formula & symmetry & case & theory & remark & result \\
\hline
low quartz (silicon(IV) oxide) & - & defect pair of the lithium interstitial and sulfur replacing oxygen, total spin moment of 1 μB in the 0 charge state and 0 μB in the -1 charge state & DD-r2SCAN & one charge is never the lowest (negative U); such values missed their lab check & vertical luminescence energy for conduction-band electron capture, initial defect charge 0 1.23 eV; Franck-Condon photoionization energy for electron release from charge -1 5.44 eV; vertical PL energy, valence band hole captured by the defect at q = -1 5.14 eV; vertical photoionization energy for hole emission from charge state 0 9.35 eV \\
nickel & Fm$\bar{3}$m, #225 & freestanding 0.52-nm-thick (100)-oriented thin film, 3-atomic-layer-thick film & RPBE on rescaled PBEsol geometries & not checked against measurements & energy per atom relative to the bulk crystal at 0 K 0.516 eV atom⁻¹; (E − E$_{bulk}$)/A at 0 K (A the nominal surface area) 1.97 J m-2 \\
Nd:HfO$_2$ in the antipolar Pbca phase, 6.25 cation% Nd, with compensating V_O on 1.56% of O sites & - & in-plane lattice fixed to the polar phase's (111) plane at 0% biaxial strain, most stable orientation of this phase, one Hf$_{30}$Nd$_2$O$_{63}$ special quasirandom structure & r2SCAN & not checked against measurements & film energy relative to the polar orthorhombic phase (Pca2_1) film -9.1 meV per formula unit \\
non-crystalline Ga-Zn oxide of metal composition Ga:Zn = 5:1 & - & O atom (bonded to 3 Ga; 3.23 Å from the defect) at an O vacancy with one H 3.9 Å away (charge +1; as H on metal; the missing O was bonded to 3 Ga; the metals nearest to the vacant site are Ga at 1.8 Å, Ga at 2.1 Å, Ga at 2.4 Å, Ga at 2.9 Å and Ga at 3.2 Å) & HSE06 on r2SCAN geometries & such values missed their lab check; a learned potential made the glass & C_Q (e²qQ/h) of ¹⁷O 6.04 MHz \\
wurtzite gallium mononitride & - & defect pair of the beryllium interstitial and calcium replacing gallium, charge +1, C1 but nearly Cs symmetry, atom: the defect's Be, with 3 N and 5 Ga as neighbours & r2SCAN & further local modes may be missing & maximum eigenvalue of the atom's 3×3 on-site Hessian block (all other atoms frozen) 25.4 eV/Å²; on-site force constant along the intermediate principal axis (all other atoms fixed) 16.6 eV/Å²; on-site force constant along the softest direction (all other atoms fixed) 8.73 eV/Å² \\
m-zirconium oxide & - & ruthenium replacing zirconium, charge -1, spin 1/2, about C1 symmetry, nucleus: Zr with 7 O at 2.05 to 2.27 Å, 3.17 Å from the atom with the most spin & PBEsol on HSE06 geometries & - & atomic spin population (Voronoi partitioning) 0.002 electrons \\
an extra H atom in amorphous W64B20N16 & - & in one cell, at the highest saddle of the easiest endless path, with nearby atoms W 1.74, W 1.79, W 1.86 Å away & r2SCAN & a learned potential made the glass & AIM charge of H -0.50 e; partial atomic volume Ω_H (rough estimate) 4.6 Å^3; Δr$_{max}$ over all host atoms (found for W) 0.38 angstrom \\
amorphous multicomponent oxide with In, Ga and Zn cations in a mole ratio of 10:1:1 & - & O atom (bonded to 4 In; 3.87 Å from the defect) at an O vacancy holding one H (charge -1; as H on metal; the missing O was bonded to 4 In; nearest metals In at 2.0 Å, In at 2.5 Å, In at 2.5 Å, Ga at 2.7 Å and In at 3.2 Å) & LAK on r2SCAN geometries & such values missed their lab check; a learned potential made the glass; it may ionize in a larger cell; metals trap two of the electrons, and in HSE06 such forms are almost never as stable as charge +1; includes a lasting rearrangement of the glass & C_Q (e²qQ/h) of ¹⁷O -3.64 MHz \\
gaseous CoH(iPr-amd)⁺ & - & quintet, cation of: (N,N'-diisopropylacetamidinato)hydridocobalt & ωB97M-V//ωB97X-D3(BJ) & the singlet is spin-contaminated, so the true gap may differ much; a ground state's spin is unsure & quintet-to-singlet electronic energy change 0.51 eV \\
Ir(111) (clean) & - & gain peak (mostly the antisymmetric C-H stretch of CH3 bonded to C) in the infrared difference spectrum (after less before, reacting groups only, field normal to the surface, 20 cm-1 line width) of the step Ru(EtCp)2 → C14H17Ru* + H* (Ru(EtCp)2 dissociates at a C-H bond of an ethyl's CH3), 1.0 nm² per periodic cell & r2SCAN+rVV10 & not checked against measurements; the product may have lower forms & integrated absorption intensity A gained per cell, as for one IR line of equal height 6.2 km/mol \\
polar orthorhombic (Pca21) HfO2 with Gd on 6.25% of the cation sites and F on 3.12% of the anion sites & - & stress-free, one quasi-random Hf30Gd2O62F2 cell, uniform polarization reversal through the tetragonal structure & r2SCAN+rVV10 & not checked against measurements; the tetragonal structure is distorted & activation barrier for ferroelectric switching 73.8 meV per formula unit; energy of the polarization-reversed state with respect to the starting state, for a fixed dopant arrangement 6.3 meV per formula unit; P$_s$ = ΔP/2 along the c axis 50.0 μC/cm² \\
surface-hydroxylated m-HfO$_2$($\bar{1}$11) (2.3 OH_t and 2.3 OH_br per nm²) & - & surface O atom (bonded to 3 Hf, and to Ti of the adsorbate; 1.2 Å below the adsorbate-free surface's top heavy atom) beside intact adsorbed Ti(OiPr)4, coverage 0.57 × 10¹⁴ cm⁻² & HSE06 ΔSCF on r2SCAN+rVV10 geometries & its lab check passed, but had no case like this & BE(O 1s) relative to E$_{vac}$ of the surface prior to adsorption (single-line experimental calibration) 534.96 eV; O 1s chemical shift referenced to the substrate's own O 1s line -0.24 eV \\
N$_2$ adsorbed on the Mo(110) surface precovered with 1.8 × 10^14 CH$_2$CHCHCH$_2$/cm² & - & slab cell with a surface area of 1.12 nm² & rev-vdW-DF2 & this method missed its lab check on clean surfaces; the layer has a lower arrangement that the search missed & surface binding energy of the adsorbate, E$_b$ (negative if bound) -1.58 eV; change in adsorption energy relative to the clean surface (positive = weaker binding) 0.03 eV \\
amorphous InGaZnO4 & - & Zn atom (bonded to 5 O; 3.39 Å from the defect) at an O vacancy (charge +2; the missing O was bonded to 1 In and 2 Zn; nearest metals Zn at 2.0 Å, In at 2.2 Å, Zn at 2.4 Å, Ga at 2.7 Å and Ga at 2.7 Å) & r2SCAN & such values missed their lab check; a learned potential made the glass & C_Q(⁶⁷Zn) 19.6 MHz; EFG asymmetry parameter η 0.16 \\
rutile SnO2 & P42/mnm & Rh on Sn's site, in its lowest form at each charge & HSE06 & not checked against measurements & (+1/0) thermodynamic transition level above the valence band edge 0.94 eV; pressure coefficient of ε(+1/0) − E$_V$ 5 meV/GPa; shift per unit pressure of the (+1/0) trap depth measured from the conduction band edge, E$_C$ − E$_T$ 50 meV/GPa \\
Ge(110), with one H on each top Ge atom & - & etch step (*Ge)(*GeH)Ge(OH)2 + H2O(g) → (*GeH)Ge(OH)3 + *GeH (H2O breaking the Ge-Ge back bond; once the site has reacted with 1 H2O), 1.36 nm² cell & transition-state theory on r2SCAN+rVV10 & this method missed its lab check on barriers & log10 of the rate of passage through the TS in s⁻¹ per free site from the gas-phase reactant at 1 Torr and 25 °C -8.1; log10 of the rate of passage through the TS in s⁻¹ per free site from the gas-phase reactant at 1 Torr and 250 °C -3.4; log10 of the rate of passage through the TS in s⁻¹ per free site from the gas-phase reactant at 1 Torr and 600 °C -0.7; log10 of the elementary-step rate constant in s⁻¹ from the adsorbed state at T = 25 °C -5.1; log10 of the elementary-step rate constant in s⁻¹ from the adsorbed state at T = 250 °C 2.6; log10 of the elementary-step rate constant in s⁻¹ from the adsorbed state at T = 600 °C 6.8 \\
bond-breaking step RuOF$_4$* → RuOF$_3$* + F* on zinc-precovered ruthenium (0001), 15.7 Zn nm⁻² & - & slab cell with a surface area of 1.02 nm² & RPBE//rev-vdW-DF2 & the barrier may be far too high, as the path may not begin at the reactant's lowest pose & transition-state energy relative to the gas-phase reactant -0.69 eV \\
interstitial H in non-crystalline Ga$_2$O$_3$ & - & averaged over sites & HSE06 (relaxed in HSE06) & a learned potential made the glass; not checked against measurements; the RPA puts such levels lower in energy & conduction band minimum minus the (+1/-1) transition level (hydride centers only at charge -1) -0.14 eV \\
first intermediate in the aqueous cleavage of the Si-N bond of Si(NH2)2-NH in the ring Si(NH2)2NH(SiH2NH)3 (a cluster model of silicon nitride) by H3PO4 & - & 3 further explicit waters, etchant at 1 mol/L, associative path; at this point: adduct & ωB97M-V/SMD//B3LYP-D4 & - & Wiberg bond order (WBO) of the silicon–nitrogen bond to the leaving group 0.67; net atomic charge of the silicon centre from intrinsic atomic orbitals 1.71 e; IAO charge on the leaving N -1.15 e; Si-O Wiberg bond order (new bond) 0.48 \\
Sc-segregated Cu(111)/Ru(0001) coincidence interface & - & 1 solute per 0.72 nm², 13:12 surface unit cell match, twist angle 16.1°, Ru strain -2.7% and -2.7% & r2SCAN & this method missed its lab check; an idealized interface, with no sites tried inside the Ru; the conductor would break within itself first & free-surface minus interface segregation energy per solute atom (Rice-Wang, negative = embrittling), with the solute on the Cu fracture surface 0.18 eV; segregation-induced change in ideal work of fracture per unit area, solute ending up on the Cu fracture surface 0.04 J m-2 \\
gaseous MoSF & - & name: fluorosulfidomolybdenum & G0W0@ωB97X-D3(BJ)//ωB97X-D3(BJ) & not checked against measurements & binding energy of occupied level 13, counted from the highest, with levels of like energy grouped 35.3 eV \\
Zn on Ni's site in amorphous Ni55W45 & - & mean over sites & PBEsol on r2SCAN geometries & not checked against measurements; a learned potential made the glass; only 1 site gave a value; sites were chosen for an easy hop of the host's atom & attractive interaction energy with a neighbouring Ni vacancy (negative if repulsive) -0.34 eV \\
(100) surface of Si$_{0.5}$Ge$_{0.5}$ in the 2×1 reconstruction with one F at each end of every dimer & - & etch step (*Si)GeF3 + *Ge-F → *Si + *Ge + GeF4(g) (GeF4 leaving, with a neighbour's F; once the site has reacted with 2 F2), at the Ge that starts bonded to F at 1.70, F at 1.76, F at 1.76, F at 2.27 and Si at 2.37 Å, whose 2.37 Å bond breaks, 1.22 nm² cell & r2SCAN+rVV10 & its k-points omit Γ, so the gap may be too wide; one random arrangement of the alloy & calculated band gap of the thin slab before the reaction step, including surface states 1.66 eV \\
Zr-doped Σ3 (112)[1$\bar{1}$0] symmetric tilt grain boundary of fcc Rh & - & most stable site, solute coverage of 1 atom per 0.71 nm² & r2SCAN & - & nearest Rh neighbour distance from the Zr solute 2.62 angstrom; Bader partial charge of the Zr impurity atom 1.77 e; Voronoi cell volume of the Zr solute 16.0 Å^3 \\
CuCl* → Cu* + Cl*, θ-CuAl$_2$(001), Al-terminated, 6.2 C$_2$H$_5$·nm⁻² pre-adsorbed & - & slab cell with a surface area of 1.46 nm² & harmonic transition-state theory on r2SCAN+rVV10//rev-vdW-DF2 & the same calculation in rev-vdW-DF2 missed its lab check on clean surfaces' barriers; the surface itself rearranges; the layer rearranges into a lower form than its reference; an adsorbed atom has sunk below the surface; the layer has a lower arrangement that the search missed & log10 of the backward rate constant in site⁻¹ s⁻¹ at 300 °C and unit coverages -0.2 \\
TiSi2 & Fddd & randomly placed F atoms on Si sites, 2.9 per 100 lattice sites, or 4% of the Si sites & r2SCAN on PBEsol geometries & - & rough proportion of the projected density of states (PDOS) at the Fermi energy due to titanium 81 %; rough proportion of the projected density of states (PDOS) at the Fermi energy due to silicon 18 %; rough proportion of the projected density of states (PDOS) at the Fermi energy due to fluorine 1 % \\
aqueous reaction [As(C$_3$H$_2$O$_4$)(OH)$_4$]⁻ + C$_3$H$_4$O$_4$ → [As(C$_3$H$_3$O$_4$)$_2$(OH)$_4$]⁻ & - & ligand, in any protonation state: malonate & r2SCAN-D4/SMD//B3LYP-D4 with no outer waters & not checked against measurements, and ωB97M-V/SMD's mean absolute error on binding constants is 9.3 log units & log_10 K (25 °C) -2.3 \\
TiAlN2 & I41/amd & Ga migration by the interstitial mechanism, an ordered alloy & RPBE on r2SCAN geometries & not checked against measurements; a lower, disordered structure isn't counted & E$_m$ along [001] 0.78 eV; barrier to long-range 3D migration 0.78 eV; formation energy of the highest transition state for Ga migration, referenced to bulk Ga 11.15 eV \\
Ag(111) surface carrying 10.4 adsorbed nitrogen atoms per nm², with no termination before adsorption & - & reaction NH3(g) → N(surface) + 3/2 H2(g), 0.86 nm² slab cell & r2SCAN+rVV10 & this method missed its lab check; a rebuilt layer, which a real surface needn't reach & mean energy of reaction for building up this coverage from zero 3.48 eV \\
α-In$_2$Se$_3$-type monolayer of In$_2$SeTe$_2$ (Te-In-Se-In-Te from the bottom) & - & relaxed from a polar starting structure with the fourfold-coordinated metal at the bottom and the sixfold-coordinated one on top & r2SCAN+rVV10 & not checked against measurements & geometric thickness (between the outermost planes of atomic centers) 7.00 angstrom; vertical position of the middle anion relative to the mean of the two metal heights (positive up) 0.452 angstrom; out-of-plane dipole moment per unit area P_2D (positive upward) -9.93 pC/m; vacuum-to-vacuum electrostatic potential step (top minus bottom) -1.122 V \\
ordered Hf$_{0.5}$Zr$_{0.5}$O$_2$ & Cmmm, #65 & zinc interstitial & HSE06 & a lower state may be missing; a less sure level; a charge may not be stable; the host's gap may be too narrow; this method missed its lab check & (+2/+1) thermodynamic transition level below the conduction band edge 0.27 eV; (+1/0) thermodynamic transition level below the conduction band edge 0.23 eV \\
interstitially incorporated Ru in amorphous WO$_3$ & - & defect charge +3, E$_F$ at mid-gap, mean over cells (lowest-energy site in each) & HSE06 on r2SCAN geometries & not checked against measurements; a learned potential made the glass; the glass settled further in some cells & formation energy with μ_Ru set to the energy of an isolated Ru atom -8.04 eV \\